Calculated properties

HSE06-D3//r2SCAN+rVV10 predicts that Hf(NEtMe)4 adsorbed on Si(100)-(2×1), with one H on each dimer atom (coverage 0.42 per nm², intact) (remark: not checked against measurements) has an adsorption energy (negative if bound) of -0.87 eV.
optB88-vdW//rev-vdW-DF2 predicts that Zn(C2H5)(acac)* on Mo(110) (acac: acetylacetonate) (remark: the same calculation in rev-vdW-DF2 missed its lab check; some starts fell apart, so it may be short-lived) has an adsorption energy E_ads (negative = bound) of -3.43 eV and an E_f (vs. Zn(s), CH4(g), H2O(g), H2(g)) of 3.35 eV.
r2SCAN+rVV10 gives atomic O on the unpassivated (-111) facet of m-ZrO2 (coverage 0.75 per nm²) (remark: not checked against measurements) an adsorption energy (negative if bound) of -2.77 eV and an adsorption energy using one-half the total energy of free O2 as the zero of 0.07 eV.
ωB97M-V//r2SCAN+rVV10 predicts that dicobalt hexacarbonyl tert-butylacetylene adsorbed on α-quartz SiO2(0001) with 9.7 geminal silanols per nm² (coverage 0.70 per nm², intact) (remark: the same calculation in r2SCAN+rVV10 missed its lab check) has an adsorption energy (negative if bound) of -0.85 eV.
HSE06-D3//r2SCAN+rVV10 predicts that AlEt2Cl adsorbed on hydroxylated α-Al2O3(0001), with 15.3 bridging OH per nm² (coverage 0.73 per nm², intact) (remark: not checked against measurements; counts from the monomer, though the vapour can be largely dimers) has an adsorption energy (negative if bound) of -2.17 eV.
RPBE-D3//r2SCAN+rVV10 gives CoCp(CO)2 adsorbed on bare bixbyite Y2O3(111) (coverage 0.52 per nm², intact) (remark: not checked against measurements) an adsorption energy (negative if bound) of -1.36 eV.
r2SCAN+rVV10 predicts that CH3 on beta-Si3N4 (0001) having 6.0 NH2/nm² plus 6.0 NH/nm² (coverage 0.67 per nm², intact) (remark: not checked against measurements) has an adsorption energy (negative if bound) of -0.15 eV.
HSE06-D3//r2SCAN+rVV10 predicts that HfCp(NMe2)3 adsorbed on bare monoclinic HfO2(-111) (coverage 0.76 per nm², intact) (remark: not checked against measurements) has an adsorption energy (negative if bound) of -3.21 eV.
RPBE-D3//r2SCAN+rVV10 gives H2S adsorbed on H-terminated Ge(100)-(2×1) with one H per dimer atom (coverage 0.78 per nm², intact) (remark: not checked against measurements) an adsorption energy (negative if bound) of -0.22 eV.
r2SCAN+rVV10 predicts that AlMe2(OiPr) adsorbed on bare Ru(0001) (coverage 0.99 per nm², intact) (remark: this method missed its lab check; counts from the monomer, though the vapour can be largely dimers; at best metastable, as a reacted form is lower in r2SCAN+rVV10) has an adsorption energy (negative if bound) of -2.57 eV.
RPA@PBEsol//r2SCAN+rVV10 gives AlMe3 adsorbed on Si0.5Ge0.5(100), with OH on each dimer's Si and H on its Ge, on alternate sides of the row (coverage 0.82 per nm², intact) (remark: not checked against measurements; one random arrangement of the alloy; counts from the monomer, though the vapour can be largely dimers; at best metastable, as a reacted form is lower in r2SCAN+rVV10) an adsorption energy (negative if bound) of -1.21 eV.
r2SCAN+rVV10//rev-vdW-DF2 gives NiI2(ads) on NiSi(111) with Ni/Si termination (remark: the same calculation in rev-vdW-DF2 missed its lab check; some starts fell apart, so it may be short-lived) an adsorption energy E_ads (negative = bound) of -4.14 eV and an energy of formation from Ni(s), HI(g) and H2(g) of -3.55 eV.
rev-vdW-DF2 predicts that ruthenocene on clean Pd(111) (coverage 0.95 per nm², intact) (remark: the same calculation in r2SCAN+rVV10 missed its lab check) has an adsorption energy (negative if bound) of -0.94 eV.
r2SCAN+rVV10//rev-vdW-DF2 gives a 1,3-cyclohexadiene molecule adsorbed on the (111) surface of nickel (chd: 1,3-cyclohexadiene) (remark: the same calculation in rev-vdW-DF2 missed its lab check) an adsorption energy E_ads (negative = bound) of -1.96 eV and a reaction energy of formation from gaseous CH4 and gaseous H2 of 5.44 eV.
vdW-DF2 gives HCl on clean Ta(110) (coverage 0.81 per nm², intact) (remark: the same calculation in r2SCAN+rVV10 missed its lab check; at best metastable, as a reacted form is lower in r2SCAN+rVV10) an adsorption energy (negative if bound) of -0.19 eV.
RPA+rSE@PBEsol//r2SCAN+rVV10 predicts that AlCl3 on a free-standing WSe2 monolayer (coverage 0.66 per nm², intact) (remark: not checked against measurements; counts from the monomer, though the vapour can be largely dimers) has an adsorption energy (negative if bound) of -0.75 eV.
RPBE//rev-vdW-DF2 predicts that cyclo[CH(SiI3)CHCHCHCH] adsorbed on Si-terminated C49-TiSi2(021) (axes a < c < b) (remark: the same calculation in rev-vdW-DF2 missed its lab check) has an adsorption energy E_ads (negative = bound) of 0.29 eV and a reaction energy of formation from gaseous HI, SiH4, CH4 and H2 of 5.17 eV.
HSE06-D3//r2SCAN+rVV10 gives MgCp2 adsorbed on bare MgO(100) (coverage 0.71 per nm², intact) (remark: not checked against measurements) an adsorption energy (negative if bound) of -0.75 eV.
r2SCAN+rVV10 predicts that RuCp2 adsorbed on 4H-SiC(0001), with one H on each top Si atom (coverage 1.02 per nm², intact) (remark: not checked against measurements) has an adsorption energy (negative if bound) of -0.37 eV.
rev-vdW-DF2 gives SiHI3 adsorbed on Si-terminated tetragonal MoSi2(112) (remark: this method missed its lab check; a pose with a barely broken bond is lower; some starts fell apart, so it may be short-lived) an adsorption energy E_ads (negative = bound) of -0.77 eV and a formation energy relative to HI(g), SiH4(g) and H2(g) of -2.79 eV.
r2SCAN+rVV10 predicts that BH3 on clean Rh(111) (coverage 1.01 per nm², intact) (remark: this method missed its lab check; counts from the monomer, though the vapour can be largely dimers) has an adsorption energy (negative if bound) of -2.98 eV.
optB88-vdW//rev-vdW-DF2 predicts that NH3 adsorbed on Si-terminated TiSi(210) (axes b < c < a) (remark: the same calculation in rev-vdW-DF2 missed its lab check) has an adsorption energy E_ads (negative = bound) of -1.21 eV.
rev-vdW-DF2 gives Al(N(CH3)2)2Cl adsorbed on a (110)-oriented, aluminum-terminated Al3Ta substrate (remark: this method missed its lab check) an adsorption energy E_ads (negative = bound) of -3.11 eV and a formation energy relative to Al(s), CH4(g), NH3(g), HCl(g) and H2(g) of -0.93 eV.
r2SCAN+rVV10//rev-vdW-DF2 gives Al(C2H5)2(EtCp) adsorbed on Al/Co-terminated CoAl(110) (remark: the same calculation in rev-vdW-DF2 missed its lab check; the slab's lower magnetic state isn't used) an adsorption energy E_ads (negative = bound) of -3.61 eV and an energy of formation from Al(s), CH4(g) and H2(g) of 7.33 eV.